compound  case  functional  remark  result
unfunctionalized NiAl(110)  ordered monolayer of the sulfonic acid C12H26O3S (R-SO3H → RSO3* + ½ H2, R = dodecyl)  optB88-vdW on rev-vdW-DF2 geometries  not checked against measurements; a small difference, which magnifies errors  incremental reaction energy per added molecule (3.46 → 4.33 nm⁻², negative if exothermic) -3.5 eV
unfunctionalized GaN(10-10)  ordered monolayer of the carboxylic acid C13H10O2 (R-COOH → RCOO* + H*, R = biphenyl-4-yl, H* on a surface anion)  optB88-vdW on rev-vdW-DF2 geometries  not checked against measurements; a small difference, which magnifies errors  incremental reaction energy per added molecule (2.43 → 3.04 nm⁻², negative if exothermic) -5.0 eV; incremental reaction energy per added molecule (3.04 → 4.06 nm⁻², negative if exothermic) -3.4 eV
bare rutile TiO2(110)  ordered monolayer of the amine C6H7N (R-NH2 → RNH2*, R = phenyl)  BEEF-vdW on rev-vdW-DF2 geometries  not checked against measurements; sensitive to the slab's thickness; a small difference, which magnifies errors; at one density or more, not every molecule is bonded to the surface  incremental reaction energy per added molecule (3.49 → 5.23 nm⁻², negative if exothermic) -0.5 eV
clean Ni(111)  ordered monolayer of the amine C8H19N (R-NH2 → RNH2*, R = octyl)  r²SCAN+rVV10 on rev-vdW-DF2 geometries  not checked against measurements; a small difference, which magnifies errors; at one density or more, not every molecule is bonded to the surface  incremental reaction energy per added molecule (4.81 → 5.50 nm⁻², negative if exothermic) -1.0 eV
bare Rh(111)  ordered monolayer of the carboxylic acid C13H23F3O2 (R-COOH → RCOO* + ½ H2, R = 12,12,12-trifluorododecyl)  r²SCAN+rVV10 on rev-vdW-DF2 geometries  not checked against measurements; a small difference, which magnifies errors  incremental reaction energy per added molecule (3.22 → 4.02 nm⁻², negative if exothermic) -2.5 eV; incremental reaction energy per added molecule (4.02 → 4.60 nm⁻², negative if exothermic) -1.4 eV
clean Ta(110)  ordered monolayer of the sulfonic acid C8H18O3S (R-SO3H → RSO3* + ½ H2, R = octyl)  BEEF-vdW on rev-vdW-DF2 geometries  not checked against measurements; a small difference, which magnifies errors  incremental reaction energy per added molecule (3.72 → 4.35 nm⁻², negative if exothermic) -2.7 eV; incremental reaction energy per added molecule (4.35 → 5.21 nm⁻², negative if exothermic) -1.0 eV
clean Pt(111)  ordered monolayer of the alcohol C8H18O (R-OH → RO* + ½ H2, R = octyl)  BEEF-vdW on rev-vdW-DF2 geometries  not checked against measurements; a small difference, which magnifies errors  incremental reaction energy per added molecule (3.75 → 4.28 nm⁻², negative if exothermic) 0.8 eV; incremental reaction energy per added molecule (4.28 → 5.00 nm⁻², negative if exothermic) 0.6 eV
clean Ru(10-10)  ordered monolayer of the phosphonic acid C8H19O3P (R-PO(OH)2 → RPO3H* + ½ H2, R = octyl)  rev-vdW-DF2  not checked against measurements; a small difference, which magnifies errors  incremental reaction energy per added molecule (3.49 → 4.36 nm⁻², negative if exothermic) -3.3 eV